Computed values

Crystal; Symmetry; Case; Method; Remark; Workfunction [eV]
tetragonal YbNi4As2; P4_2/mnm, No. 136; (001) surface plane, 5.5 Å film; HSE06; -; 4.0
RhAuSn2; P-3m1; (10-10) surface, 10.8 Å film; vdW-DF3-opt2; -; 4.6
rhombohedral Nb4VSn2; R-3m, No. 166; (0001) surface plane, 13.1 Å film; HSE06; -; 4.1
monoclinic HfSbSe4; C2/m, No. 12; ultrathin sheet, 4 layers; r2SCAN; doubtful; 5.8
tetragonal Ti2Pd2InBi; I-42d, No. 122; (110) surface plane, 8.8 Å film; WC; -; 3.8
cubic LaIrGe; P2_13, No. 198; (001) surface plane, 12.9 Å film; PBEsol; -; 3.6
Zr3RuZn2; P-3m1; (10-10) surface, 12.0 Å film; PBEsol; -; 3.7
rhombohedral Au3AgZn4; R-3m, No. 166; (11-20) surface plane, 4.4 Å film; r2SCAN; -; 4.6
trigonal CrWCN; P3m1, No. 156; (11-20) surface plane, 4.2 Å film; PBEsol; -; 4.5
tetragonal GaSn2Bi; I-42d, No. 122; (110) surface plane, 6.8 Å film; mBEEF; doubtful; 4.5
tetragonal Ta2AlO6; P4_2/mnm, No. 136; (001) surface plane, 4.5 Å film; PBEsol; doubtful: a missing or small moment may come from starting with too little spin, or none; 4.4
B2 PtAl; -; (110) surface plane, 8.6 Å film; vdW-DF-cx; -; 4.9
La2YNi; P4mm; (110) surface, 7.4 Å film; vdW-DF; -; 2.1
tetragonal MgRu2Sn2; P4/mbm, No. 127; (100) surface plane, 7.4 Å film; PBEsol; -; 4.5
rhombohedral Ti3MoC3N; R3m, No. 160; (11-20) surface plane, 4.5 Å film; PBEsol; -; 4.0
orthorhombic Ti2Pt3; Cmcm, No. 63; (001) surface plane, 4.6 Å film; r2SCAN; -; 4.5